Simulation summary

ZnP2O6 (space group C2/c), (001) surface, 9.5 Å film; PET-OMat-S (machine-learned potential); surface energy: 0.9 J/m^2
ZrSSe (space group No. 156), 2D form, layer number N = 1; DFT (LDA) (remark: doubtful); VBM depth below vacuum: 6.0 eV
LiNaH₂ (space group No. 123); DFT-PBE; volume per atom: 11 Å3/atom
MnZn3S4 (space group Pm-3m); DFT (LDA); magnetization M: 0.5 Bohr magnetons per atom
GaIn₃Se₄ (space group No. 8); PBE+D3(BJ); computed direct band gap: 0.324 eV
Ga₂AlLi₃S₆ (space group No. 5), 2D form, layer number N = 1; PBE+D3(BJ); electron affinity χ: 4.2 eV
GeSi3O8 (space group C2/m), neutral O vacancy (site 3 of 3), 36-atom cell; HSE06@PBE; computed widest DOS gap near the Fermi level E_F: 5.277 eV; computed highest occupied to lowest unoccupied eigenvalue gap: 5.277 eV
Bi₅SbSeTe₅ (space group No. 156), neutral vacant Bi site (site 1 of 5), 36-atom supercell; PBE+D3(BJ); average nearest-neighbor outward relaxation at the defect site: -0.087 Å; largest displacement of a host atom: 0.209 Å